| crystal | method | remark | result |
|---|---|---|---|
| Pm-3m RbAu(110) on P63mc CdS(11-20) | r2SCAN+rVV10 with HSE06 band edges | - | VBO (RbAu − CdS) 1.50 eV; CBO (RbAu − CdS) -0.514 eV |
| NaTmS2(0001)/TiO2(110) (P42/mnm) heterojunction | r2SCAN+rVV10 with HSE06 band edges | 4f levels left out | VBO (NaTmS2 − TiO2) 2.58 eV; CBO (NaTmS2 − TiO2) 2.37 eV |
| CaF2(110)/InGaN2(100) [wurtzite (11-20)] heterojunction | r2SCAN+rVV10 with HSE06 band edges | - | VBO (CaF2 − InGaN2) -4.56 eV; CBO (CaF2 − InGaN2) 3.34 eV |
| AlN(10-10)/CaMoO4(101) heterojunction, fit 2 | r2SCAN+rVV10 with HSE06 band edges | - | VBO (AlN − CaMoO4) 2.00 eV; CBO (AlN − CaMoO4) 2.83 eV |
| SrS(100)/SrTiO3(100) heterojunction | r2SCAN+rVV10 with HSE06 band edges | - | VBO (SrS − SrTiO3) 1.48 eV; CBO (SrS − SrTiO3) 1.56 eV |
| MgI2(0001)/Ag2GeS3(100) heterojunction | r2SCAN+rVV10 with HSE06 band edges | - | VBO (MgI2 − Ag2GeS3) -0.660 eV; CBO (MgI2 − Ag2GeS3) 1.86 eV |
| NaBr(100)/LaOBr(001) heterojunction, fit 2 | r2SCAN+rVV10 with HSE06 band edges | - | VBO (NaBr − LaOBr) 0.831 eV; CBO (NaBr − LaOBr) 1.14 eV |
| InGaSb2(100) [zincblende (110)]/GaSb(110) heterojunction | r2SCAN+rVV10 with HSE06 band edges | - | VBO (InGaSb2 − GaSb) 0.0979 eV; CBO (InGaSb2 − GaSb) -0.404 eV |